Simulation summary

1. Ga2O3 (amorphous), O atom (bonded to 3 Ga; 2.46 Å from the defect) at an O vacancy with one H 2.9 Å away (charge -1; as H on metal; the missing O was bonded to 3 Ga; the metals nearest to the vacant site are Ga at 1.3 Å, Ga at 1.6 Å, Ga at 2.6 Å, Ga at 3.5 Å and Ga at 3.5 Å): r²SCAN (remark: such values missed their lab check; a learned potential made the glass; metals trap two of the electrons) quadrupole coupling C_Q of ¹⁷O 4.39 MHz, field-gradient asymmetry η 0.56